DFT results

Task: estimate the SCAN+rVV10 result for H6LaOs [R-3m] (constrained to the ThOsH6 lattice).
Answer: magnetic moment per atom 0.12 Bohr magnetons per atom

Q: What does DFT (LDA) give for ZrNbB4 [Pmma] (2 + 2 superlattice)?
A: The atomic volume is 9.4 Å³/atom.

Q: What does EAM (force field) give for PdPt3 [I4/mmm]?
A: The atomic volume is 14.9 Å³/atom.

Q: What does PET-OMat-S (machine-learned potential) give for Co4TaW [Cmmm] (remark: doubtful: the cells may differ in a second way, such as a distortion that only some of them made, so their differences needn't come from the stated change)?
A: The lowest Γ-point phonon frequency excluding acoustic modes (imaginary reported as negative) is -77.05 cm⁻¹.

Q: What does r2SCAN+rVV10 give for chalcopyrite As2BeSn?
A: The calculated band-gap energy is 0.95 eV.

Q: What does r2SCAN+rVV10 give for Bi4SeTe5 [R-3m] (-1.6% uniaxial deformation along [1-100])?
A: The a is 4.300 Å, the c-axis length is 62.63 Å, the density is 7.638 g/cc, the mean nearest-neighbour distance is 3.065 Å, the shortest Se–X distance (X in the first shell) is 3.091 Å and the longest Se bond length in the first coordination shell is 3.101 Å.

Q: What does PET-OMAD-S (machine-learned potential) give for Al2C4TiW5 [P3m1]?
A: The atomic volume is 12.2 Å³/atom.

Q: What does DFT (PBEsol) give for CuMg2Pt5 [I4/mmm]?
A: The B0 is 197 GPa.

Q: What does Stillinger-Weber (force field) give for CdHg5S2Te4 [P3m1]?
A: The single-crystal elastic constant C44 is 15.67 GPa, the ν (Hill average) is 0.343, the polycrystalline longitudinal sound velocity is 3.066 km s⁻¹, the polycrystalline shear wave velocity is 1.500 km s⁻¹ and the Debye temperature derived from elastic moduli is 160.4 K.

Task: estimate the DFT (PBEsol) result for Nb3Ru [P4/mmm].
Answer: atomic volume 16.3 Å³/atom

Q: What does TPSSh give for Ba2LaO6Ru [P-1] (biaxial ε∥ = +0.5%, (100) plane) (remark: not the ground state)?
A: The magnetic moment per atom is 0.30 Bohr magnetons per atom.

Q: What does vdW-DF3-opt2 give for S2SeTeZn4 [I-42m]?
A: The atomic volume is 22.5 Å³/atom.

Q: What does DFT (r2SCAN) give for Pt2RhZn [Cmmm] (-4.5% biaxial strain parallel to (001), zero out-of-plane strain)?
A: The DOS within ~0.2 eV of EF is 0.679 states/eV per atom, the mean Fermi velocity ⟨vF⟩ is 5.555 10⁵ m/s, the strain-induced change in total energy is 117.1 meV per atom and the average of the two in-plane principal stresses (tension taken as positive) is -32.56 GPa.

Q: What does DFT (r2SCAN) give for V3Mn6Al2Ga [Immm] (remark: doubtful)?
A: The magnetic moment per atom is 1.07 Bohr magnetons per atom.

Q: What does optB86b-vdW give for Al4MoW [Cmmm]?
A: The atomic volume is 15.3 Å³/atom.

Q: What does r2SCAN50+SOC give for SnPbMg2SeTe3 [Pm]?
A: The atomic volume is 32.9 Å³/atom.